First-principles data

Within r2SCAN+rVV10, C14H8N6O2 (P21/c) is found to have a hole effective mass along [010] of 5.5 m_0, a hole mass along an axis tilted 27° from [101] of 8.8 m_0 and a mh* along [10−1] of 16 m_0.

Within r2SCAN+rVV10, SnZnSbAs (R3m) is found to have a valence-band hole effective mass within the ab plane of 0.18 m_0 and a hole effective mass along [001] of 0.82 m_0.